Computed values

[PET-OMAD-S (machine-learned potential)] Ir2Co2PtAl5 (P-1), Si substituting for Al (next to 6 Al, 3 Co, 4 Ir and 1 Pt), 1 in 15: substitutional energy = 0.4 eV
[MEAM (force field)] Pt-Cu compound Pt3Cu (R-3m), (11-20)-oriented surface, t_film = 5.4 Å: surface energy σ = 2.1 J m⁻²
[MACE-MPA-0 (machine-learned potential)] Ga4In2Te5Se, As_Te (site 3 of 5) in a sheet, 1 of 15 replaced: substitutional energy = 0.6 eV
[r2SCAN] La2RuNi3Si4 (lanthanum ruthenium nickel silicide) (P-4m2) (remark: doubtful: differences from other cells or methods may come from unequal k-meshes, smearings or other settings): near-Fermi-level density of states (DOS, window half-width ≈ 0.4 eV) = 0.449 states/eV per atom
[r2SCAN] CaLa2Bi9 (P4/mmm): near-Fermi-level density of states (DOS, window half-width ≈ 0.4 eV) = 0.538 states/eV per atom
[HSE06] Mo3B2 (molybdenum boride) (P4/mbm), Cr_Mo (12-fold site), 1 of 18 replaced: near-Fermi-level density of states (DOS, window half-width ≈ 0.4 eV) = 0.402 states/eV per atom
[r2SCAN] Sr-Rh-Sn compound SrRh2Sn2 (P4/nmm), (100)-oriented surface, t_film = 4.5 Å: computed band-gap energy = 0.0 eV
[PBEsol] Ca2MgO3 (calcium magnesium oxide) (P-3m1): formation energy per atom = -2.9 eV/atom